Computed values

Calculations on Zn2Mg2PbSeTe4 in Cm with DFT-r2SCAN yield a density of 5.254 g/cc, a mean nearest-neighbour (NN) spacing of 2.681 Å, a length of lattice vector a of 37.62 Å, a cell parameter along the b axis of 4.389 Å, a unit-cell edge length c of 7.625 Å and a β angle of the conventional unit cell of 101.5 deg.
With DFT-r2SCAN, we obtain for Y4La in I4/m a density of 4.814 g/cc, a mean nearest-neighbour (NN) spacing of 3.622 Å, a length of lattice vector a of 8.124 Å, a unit-cell edge length c of 5.169 Å and a minimum nearest-neighbour distance for Y of 3.617 Å.
With DFT-r2SCAN, we obtain for Al4Ga2LuP7 in Imm2 a density of 3.520 g/cc, a mean nearest-neighbour (NN) spacing of 2.393 Å, a length of lattice vector a of 3.912 Å, a cell parameter along the b axis of 3.913 Å, a unit-cell edge length c of 39.39 Å and an avg. NN distance at the Lu site (4 neighbors) of 2.622 Å.
Calculations on CS2 (carbon disulphide) in Cmce (2 GPa) with HSE06+D3 yield a density of 1.841 g/cc, a mean nearest-neighbour (NN) spacing of 1.540 Å and a minimum nearest-neighbour distance for C of 1.540 Å. In the lab, CS2 (Cmce) at ambient pressure shows a density of 1.554 g/cm³.
With r2SCAN+rVV10, we obtain for Ta2MoS4Se2 in P-6m2 a density of 6.691 g/cc, a mean nearest-neighbour (NN) spacing of 2.490 Å, a length of lattice vector a of 3.321 Å, a unit-cell edge length c of 19.33 Å and an avg. NN distance at the Ta site (6 neighbors) of 2.469 Å.
Calculations on Ni7Pt2Fe2 in C2/m with DFT-PBEsol yield a density of 11.99 g/cc, a mean nearest-neighbour (NN) spacing of 2.450 Å, a length of lattice vector a of 7.976 Å, a cell parameter along the b axis of 3.598 Å, a unit-cell edge length c of 9.135 Å and a β angle of the conventional unit cell of 105.3 deg.
Calculations on FeCrSi2 in Fm-3m with DFT-PBEsol yield a density of 6.247 g/cc, a mean nearest-neighbour (NN) spacing of 2.419 Å, a length of lattice vector a of 5.587 Å and an avg. NN distance at the Cr site (8 neighbors) of 2.419 Å.
With r2SCAN+D3(BJ), we obtain for LiCuBi2O2S2 in P-4m2 a density of 7.676 g/cc, a mean nearest-neighbour (NN) spacing of 2.342 Å, a length of lattice vector a of 3.872 Å, a unit-cell edge length c of 8.432 Å and an avg. NN distance at the Li site (8 neighbors) of 2.556 Å.